formula & symmetry & method & bulk modulus [GPa] \\
\hline
NaCl-type LaO & - & DFT-r2SCAN & 135 \\
TiZn & P4/mmm & DFT-r2SCAN & 116 \\